Computed values

Q: What does scalar-relativistic LDA give for the S + Co system (two neutral atoms in free space) (lowest state found, referenced to the free atoms) (remark: not checked against measurements)?
A: The interaction energy (1.8 Å apart) is -5.081 eV.

Q: What does ωB97M-V/SMD//B3LYP-D4 give for the Si(NH2)2(OH)-N(SiH3)2 + H3O⁺ acid hydrolysis reaction in water (Si–N cleavage, silicon nitride cluster model) (extra explicit waters: 3, etchant: 1 M, mechanism: associative) (remark: this method missed its lab check)?
A: The Gibbs energy of the reactant complex relative to the separated reactants (25 °C) is -10.9 kJ/mol, the Gibbs energy of the first transition state relative to the separated reactants (Si-O forms, 25 °C) is 5.9 kJ/mol, the Gibbs energy of the first intermediate relative to the separated reactants (adduct, 25 °C) is -10.5 kJ/mol, the Gibbs energy of the second transition state relative to the separated reactants (3 H transfers, 25 °C) is 15.8 kJ/mol, the Gibbs energy of the second intermediate relative to the separated reactants (adduct, 25 °C) is -63.0 kJ/mol and the Gibbs energy of the third transition state relative to the separated reactants (Si-O forms, 25 °C) is -29.4 kJ/mol.

Task: estimate the PBEsol result for YRu2P2 (space group I4/mmm) (at the r2SCAN equilibrium geometry).
Answer: mean Fermi velocity 5.79 ×10⁵ m/s

Task: estimate the harmonic transition-state theory on RPBE//rev-vdW-DF2 result for the *SiH2N(C(CH3)(NCH(CH3)2))(CH(CH3)2) → *iPr-amd + *SiH2 step on copper (111) (iPr-amd: N,N'-diisopropylacetamidinate).
Answer: log10 of the forward rate constant in s⁻¹ (200 °C) 0.7, log10 of the forward rate constant in s⁻¹ (300 °C) 2.7, log10 of the forward rate constant in s⁻¹ (400 °C) 4.1 and log10 of the backward rate constant in s⁻¹ (300 °C, per site at unit coverages) 7.9

Q: What does r2SCAN+rVV10 give for layered hexagonal GaN with buckling suppressed by constraint (film constrained in plane to the (0001) net of the wurtzite phase, equibiaxial strain -1%) (remark: not checked against measurements)?
A: The lattice constant a is 3.145 Å and the lattice constant c is 5.167 Å.

Task: estimate the scalar-relativistic r2SCAN result for an isolated pair of neutral P and Ta atoms (lowest electronic state found, the interaction energy over the bare nuclei's repulsion) (remark: not checked against measurements).
Answer: screening function (0.25 Å apart) 0.162, screening function (0.3 Å apart) 0.123, screening function (0.35 Å apart) 0.0960, screening function (0.4 Å apart) 0.0762, screening function (0.45 Å apart) 0.0609 and screening function (0.5 Å apart) 0.0487

Q: What does r2SCAN give for a Zn atom (bonded to 4 O; to 5 O without the defect; 2.54 Å from the defect) at interstitial H (charge -1; as a hydroxyl; nearest metals Ga at 2.3 Å, Zn at 2.5 Å, Zn at 2.6 Å, In at 3.0 Å and Zn at 3.1 Å) in amorphous InGaZnO4 cooled from the melt at 3 K/ps (remark: not checked against measurements; a learned potential made the glass; it may ionize in a larger cell; metals trap two of the electrons, and in HSE06 such forms are almost never as stable as charge +1; without the cell's charged background, about 0.2 eV higher per unit of positive charge; with the core hole its sign may differ)?
A: The initial-state Zn 1s binding-energy shift (relative to its element's mean in the defect-free film) is 0.17 eV and the initial-state Zn 1s binding-energy shift (relative to the same atom without the defect) is 0.58 eV.

Task: estimate the CCSD(T)//PBE0-D3(BJ) result for the gas-phase reaction WOF4(PMe3) → WOF4 + PMe3.
Answer: bond dissociation enthalpy at 298 K 95.0 kJ/mol

Q: What does r2SCAN+rVV10 give for an F atom (in a molecule with no bond to the surface; bonded to Cl; F-Cl 1.70 Å) of intact adsorbed ClF3 on 0.25 ML O(hcp)/Ru(0001)-(2×2) (surface coverage 0.99 nm⁻²) (remark: partly dissociated, with a bond stretched by over 18%; at best metastable, as a reacted form is lower)?
A: The height above the adsorbate-free surface's top heavy atom is 3.4 Å.

Task: estimate the RPBE result for interstitial C at the coincidence interface of B20 CoSi(001) with bcc Ta(110) (one solute atom per 1.15 nm², matched at 6:15 surface cells, rotated by 1°, Ta strained by 2.7% and -3.2%) (remark: not checked against measurements; an idealized interface, with no sites tried inside the Ta; the interface was relaxed in a higher electronic state).
Answer: segregation energy from an interstitial site in bulk CoSi (negative if bound) (most stable site) -4.80 eV

Q: What does RPBE give for a lone Cu adatom on the Cr-alloyed Co(0001) surface, with Cr in 25% of top-layer sites (remark: the added element's arrangement is assumed)?
A: The distance to the nearest Co atom (at the easiest hop's saddle) is 2.33 Å, the height above the clean surface's outermost atom (at the easiest hop's saddle) is 1.87 Å, the Bader charge (at the easiest hop's saddle) is -0.06 e and the magnitude of its Hirshfeld spin moment (at the easiest hop's saddle) is 0.03 μB.

Q: What does r2SCAN give for N on O's site next to Si on Hf's site in monoclinic HfO2 (space group P21/c) (in its lowest form at each charge) (remark: not checked against measurements)?
A: The relaxation volume (charge +2, Fermi level at the valence band top) is 1.5 Å³ and the relaxation volume (charge +2, Fermi level at the conduction band bottom) is 3.2 Å³.

Q: What does harmonic transition-state theory on rev-vdW-DF2 give for the reaction CCH2CH2C* → 2 CH2C* on Ir(111) (remark: this method missed its lab check on barriers)?
A: The log10 of the forward rate constant in s⁻¹ (200 °C) is -1.3, the log10 of the forward rate constant in s⁻¹ (300 °C) is 1.5, the log10 of the forward rate constant in s⁻¹ (400 °C) is 3.4 and the log10 of the backward rate constant in s⁻¹ (300 °C, per site at unit coverages) is 1.4.

Q: What does RPBE//r2SCAN+rVV10 give for the etch step *WCl4 + *Cl → WCl5(g) (the W is an adatom, and takes Cl from the terrace) on W(110) at a terrace loading of 3.5 Cl/nm² (1.13 nm² slab cell) (remark: not checked against measurements)?
A: The activation barrier (from the start of the path) is 0.86 eV and the reverse barrier (from an intermediate) is 0.33 eV.

Q: What does PBE0-D3(BJ)//ωB97X-D3(BJ) give for the CF3O⁻ + CF3 channel of dissociative attachment to CF3OCF3 in the gas phase (parent molecule: bis(trifluoromethyl) ether) (remark: not checked against measurements)?
A: The thermochemical threshold energy at 0 K is 0.00 eV.

Task: estimate the r2SCAN-D4//ωB97X-D3(BJ) result for gaseous CH (name: methylidyne) (remark: not checked against measurements).
Answer: vertical ionization energy 10.95 eV, vertical electron affinity 1.51 eV and anion vertical detachment energy 1.52 eV